DFT results

At the DFT (PBEsol) level, monoclinic Ni2Fe in P2/m, #10 shows an average of the 12 shortest interatomic distances from the Fe site of 2.472 Å.